Computed values

tetragonal Al2Co3Fe3V4 (space group I4/mmm) by MACE-MPA-0 (machine-learned potential) => Debye temperature (elastic) 440.7 K
BaCaCu4Si4N2 (space group Cmmm) by PET-OMAD-S (machine-learned potential) => Debye temperature (elastic) 376.7 K
MgSe (space group Pmmn) by DFT (PBEsol) => Debye temperature (elastic) 209.2 K
tetragonal Al5Ru3 (space group I4mm) by DFT (PBEsol) => Debye temperature (elastic) 505.9 K
tetragonal ZnAgNi2 (space group P4/mmm) by DFT (PBEsol) => Debye temperature (elastic) 311.6 K
Mg3BN3 (space group P63/m) by DFT (PBEsol) => Debye temperature (elastic) 850.9 K
orthorhombic Ir3Nb2 (space group Immm) by DFT (PBEsol) => Debye temperature (elastic) 366.1 K
RbNa2Sc3S6 (space group Cm) by DFT (PBEsol) => Debye temperature (elastic) 361.0 K
monoclinic Fe2TlNaS4 (space group C2) by DFT (PBEsol) => Debye temperature (elastic) 177.3 K
triclinic SnIn2Te5 (space group P1) by DFT (PBEsol) => Debye temperature (elastic) 127.9 K
tetragonal Zn2TiSi (space group P4/mmm) by DFT (LDA) => Debye temperature (elastic) 510.2 K
orthorhombic Co2LuGdSi2 (space group Imma) by MACE-MPA-0 (machine-learned potential) => Debye temperature (elastic) 338.1 K
tetragonal GaAuNi2 (space group P4/mmm) by HSE12s => Debye temperature (elastic) 349.4 K
orthorhombic Pt5Mo (space group Cmmm) by DFT (PBEsol) => Debye temperature (elastic) 313.4 K
rhombohedral CuCdBa2 (space group R3m) by DFT (PBEsol) => Debye temperature (elastic) 102.1 K
trigonal CoSrO6Cl (space group P312) by LDA+U => Debye temperature (elastic) 558.7 K